DFT results

Calculations on Mn2As(1 0 0) in P4/nmm (slab thickness = 5.3 Å) with PET-OMat-S (machine-learned potential) yield a surface energy σ of 1.28 J/m².
Calculations on TaFe3 in Fm-3m with PBE yield a cell volume per atom of 12.8 Å3/atom.
With r2SCAN+D3(BJ), we obtain for an isolated sheet of LaYO2I2 in Imma (1-layer slab) a cleavage energy E_cl of 0.26 J/m².
Calculations on GaSb(1 1 0) (slab thickness = 8.8 Å) with PET-OMat-S (machine-learned potential) yield a surface energy σ of 0.45 J/m².
With MACE-MPA-0 (machine-learned potential), we obtain for SnGe2O6 in C2 a bulk modulus B_0 of 26 GPa.
With PW91, we obtain for a (11-20)-oriented film of CoPdNi (thickness of about 8 Å, with substitution of the outermost Pd by Pt) a DOS within ~0.2 eV of E_F of 1.218 states/eV per atom, a spin polarisation near the Fermi level of -73.06 % and a highest spin moment of any atom of 2.053 Bohr magnetons.
With PBEsol, we obtain for the (001) surface of MoCoSi in Pnma (10.4 Å film) a work function Φ of 4.51 eV.
Calculations on rutile VO2(0 0 1) (slab thickness = 4.3 Å) with vdW-DF2 (remark: doubtful: it includes the strain energy of another functional's geometry) yield a surface energy σ of 1.58 J/m².
With PBEsol, we obtain for Na3Ba3BiP2 in P-6 a bulk modulus B_0 of 32 GPa.
With PBE, we obtain for the (100) surface of AlSb in I-4m2 (10.9 Å film) an average nearest-neighbour interatomic distance of 2.878 Å, an extent of the slab's atomic coordinates along the surface normal of 8.913 Å and a shortest interatomic distance of 2.869 Å.
With rev-vdW-DF2, we obtain for AuZn(10-10) in P63/mmc (slab thickness = 3.4 Å) a work function Φ of 4.47 eV.
With rev-vdW-DF2, we obtain for TiTaC2 in R-3m (remark: doubtful: it includes the strain energy of another functional's geometry) a ΔE_f of -0.87 eV atom⁻¹.